Computed values

[r²SCAN+rVV10] unsupported (110) nanosheet comprising 6 cationic layers of t-ZrO2 (P42/nmc), indexing cell 3.6 Å × 3.6 Å × 5.2 Å, HF uptake of 2 per 26 Å² per side (remark: the same calculation in HSE06 missed its lab check; sensitive to the arrangement of H; the k-mesh can miss a band edge): IE from the bulk valence band edge (two-face mean) = 7.58 eV
[one-shot HSE06 on r²SCAN+rVV10 orbitals and geometries] free-standing (100) slab of antipolar orthorhombic (Pbca) Hf0.5Zr0.5O2 with 6 cation layers, Miller indices referred to a 10.0 × 5.2 × 5.1 Å cell, alternating Hf and Zr planes, 2 O each replaced by 2 F per surface per 27 Å² cell (remark: this method missed its lab check; the k-mesh can miss a band edge): IE from the bulk valence band edge (two-face mean) = 8.73 eV
[one-shot HSE06 on r²SCAN+rVV10 orbitals and geometries] a free-standing (001) film of 6 cation layers cut from tetragonal (P42/nmc) HfO2, indexed on a 3.6 × 3.6 × 5.2 Å cell, with 2 HCl taken up on each face per 25 Å² cell (remark: not checked against measurements; sensitive to the arrangement of H; the k-mesh can miss a band edge): two-surface average ionization energy (IE) = 8.73 eV, depth of the conduction band minimum below the vacuum level, averaged over both faces = 3.37 eV, calculated bandgap energy (counting any surface states) = 5.36 eV